GGA-PBEsol predicts that a neutral B interstitial in MoRu3Ni4 [Cm] (24-atom cell, from the pure elements) has a ΔEf of 0.5 eV.
r2SCAN+SOC gives neutral antisite Te on the Se sublattice (site 5 of 5) in Cd₄Hg₂Se₅Te [#8] (36-atom cell, chemical potentials of the pure elements) (remark: doubtful: it includes the strain energy of another functional's geometry) a ΔEf of 0.4 eV.